Compound	Symmetry	Method	net spin moment [μB per atom]
KAuSe	Cmcm, orthorhombic	HSE06	0.00